Computed values

[HSE06@PBE] Mg₂SnGeN₄ (No. 7), ε_[001] = +1%, uniaxial: calculated band gap = 2.98 eV
[GGA-PBEsol] α-CaGe₂, +3% equibiaxial strain in (0001): lattice constant a = 4.113 Å, lattice constant c = 9.831 Å, density = 4.273 g/cm³, mean distance to the nearest neighbour = 2.726 Å, shortest distance from Ge to its first shell of neighbours = 2.600 Å, longest distance from Ge to its first shell of neighbours = 2.600 Å
[GGA-PBE] HfSnS₄ (No. 7): volume = 21.3 Å³ per atom
[PBE+U] Ca₂Mn₂SiO₇ (No. 4): volume = 13.0 Å³ per atom
[PET-MAD-S 1.6 (machine-learned potential)] Zn₄SbAs (No. 99): lowest optical phonon at the zone centre (negative if imaginary) = -50.70 cm⁻¹
[GGA-PBEsol] GaAlO₃ (No. 155), +1.5% equibiaxial strain in (0001): lattice constant a = 4.967 Å, lattice constant c = 13.11 Å, density = 5.148 g/cm³, mean distance to the nearest neighbour = 1.913 Å, shortest distance from Al to its first shell of neighbours = 1.889 Å, longest distance from Al to its first shell of neighbours = 1.993 Å
[rev-vdW-DF2] AlB2P3 (Fmm2): formation energy = 0.12 eV per atom
[HSE06@PBE] SiS₂ (No. 122), in the unit cell of GeS₂: calculated smallest direct gap = 4.358 eV
[GGA-PBE] LaSi₂NbO₈ (No. 119), +0.75% equibiaxial strain in (001): strain normal to the (001) plane = -0.406 %
[EAM (force field)] Fe₅Pd₄Pt (No. 123): elastic constant C44 = 86.41 GPa, Poisson's ratio (Hill average) = 0.360, longitudinal speed of sound in a polycrystal = 4.758 km/s, transverse speed of sound in a polycrystal = 2.228 km/s, elastic Debye temperature = 315.6 K
[LDA] NbWCN (No. 43): density = 12.17 g/cm³, mean distance to the nearest neighbour = 2.169 Å, lattice constant a = 5.794 Å, lattice constant b = 11.31 Å, lattice constant c = 10.09 Å
[r²SCAN] MgCl2, sheet: electron affinity = 1.58 eV
[PW91] CrFeB₈ (No. 12) (remark: doubtful: it includes the strain energy of another functional's geometry): formation energy = -0.23 eV per atom
[MS2] TiIrCo2 (P4/mmm): density of states within about 0.2 eV of the Fermi level = 0.774 states/eV per atom, mean Fermi velocity = 3.438 10⁵ m/s
[PBE+D3] Ag₃Zn₃Ge₂ (No. 25), +2.4% equibiaxial strain in (001): density of states within about 0.2 eV of the Fermi level = 0.350 states/eV per atom
[GGA-PBEsol] tetragonal SrC₂ (No. 139), ε_[110] = +3%, uniaxial: energy relative to the unstrained cell = 4.362 meV/atom, uniaxial stress, positive in tension = 2.398 GPa
[GW (G₀W₀@PBE)] La2Cl3I3 (Amm2): calculated band gap = 4.86 eV
[GGA-PBE] YInAl₂O₆ (No. 155), under biaxial strain of -3% in the (0001) plane, other dimensions fixed: mean distance to the nearest neighbour = 1.920 Å, shortest distance from In to its first shell of neighbours = 2.086 Å, longest distance from In to its first shell of neighbours = 2.086 Å
[PET-OMat-S+D3(BJ) (machine-learned potential)] BaFe₂HfO₆ (No. 146), -2.4% equibiaxial strain in (0001): energy relative to the unstrained cell = 14.60 meV/atom, mean in-plane stress, positive in tension = -7.949 GPa
[HSE06] Ba₂SnTiO₆ (No. 225), at 3 GPa: calculated smallest direct gap = 4.813 eV
[RPBE] Pt₃Au₂CuSn₆ (No. 164): density of states within about 0.4 eV of the Fermi level = 0.430 states/eV per atom
[GFN1-xTB (tight binding)] In₃GaN₄ (No. 1), Cm ordering, 42% unlike pairs: volume = 16.1 Å³ per atom
[GGA-PBEsol] PtAgCuAl (No. 47), ε_[010] = +1%, uniaxial: density of states within about 0.2 eV of the Fermi level = 0.366 states/eV per atom, mean Fermi velocity = 7.133 10⁵ m/s, energy relative to the unstrained cell = 0.226 meV/atom, uniaxial stress, positive in tension = 0.700 GPa
[GGA-PBE] AsSbSe₃, 2D sheet (remark: doubtful): electron affinity = 4.34 eV
[LDA] Fe2CoNi (P2/m), +2% uniaxial strain along [010], other dimensions held: density of states within about 0.2 eV of the Fermi level = 0.959 states/eV per atom, mean Fermi velocity = 2.781 10⁵ m/s, spin polarisation near the Fermi level = -67.58 %, largest spin moment on one atom = 2.704 μB
[GGA-PBE] CuIn (No. 166) (remark: doubtful): mean Fermi velocity = 10.43 10⁵ m/s
[HSE06] V2STe2 (P-6m2), spins alternating (11-20) planes: largest spin moment on one atom = 1.894 μB
[HSE06@PBE] Sb₂Te₃, 2D sheet: electron affinity = 3.97 eV
[GGA-PBE] Sr₂HfZrO₆ (No. 127), -1.2% equibiaxial strain in (001) (remark: doubtful): hole mass (harmonic mean over directions) = 2.381 m_e
[PBE0] GeSi₂ (No. 12), under uniaxial strain of +3.6% in the [100] direction, other dimensions fixed: calculated smallest direct gap = 2.192 eV
[GGA-PBEsol] CoAl₂O₄ spinel: formation energy = -2.45 eV per atom [experiment: formation enthalpy -1946.8 kJ/mol (cubic, 298 K)]
[LDA] SbFeO2F2 (C2/c), at 2 GPa: largest spin moment on one atom = 3.855 μB